* CsKGe2 in P23, neutral K vacancy: r²SCAN net moment change per monovacancy (ΔM_vac) 0.99 Bohr magnetons
* Ta8CoPt7Ga8 in F-43m, cubic, neutral missing Ga atom: r²SCAN net moment change per monovacancy (ΔM_vac) 0.00 Bohr magnetons
* FeTi16V7O40 in P-1: r²SCAN+U (remark: the magnetic order is undecided) net magnetization 0.02 μB per atom
* Al2SbP in I-42d, tetragonal: r²SCAN net magnetization 0.00 μB per atom
* RhGe in Pnma, (010) surface: r²SCAN surface formation energy 1.57 J/m^2
* Na18Mg18RhSnBi16 in P4mm, tetragonal: r²SCAN+rVV10 atomic volume 28.0 A^3/atom
* SnSi2P3 in P4/m, tetragonal: r²SCAN atomic volume 30.3 A^3/atom
* Ba4IrPb12 in Im-3m, cubic: PBEsol density 10.30 g cm⁻³, E_hull (compound itself excluded from the hull) 53 meV/atom, DOS(EF) 0.51 per eV per atom
* BaMg2Bi2 in I4/mmm, (105) surface: r²SCAN+rVV10 surface formation energy 0.54 J/m^2
* W4Ni2Rh3Ir7 in Pm: r²SCAN bulk modulus B0 342 GPa
* V6GeSi(201) surface in Pm-3, cubic: r²SCAN E_vac − EF 4.24 eV
* VTcO3 in R32, rhombohedral: r²SCAN+U highest magnetic moment on any atom 1.74 Bohr magnetons, μ_0M_s 0.00 T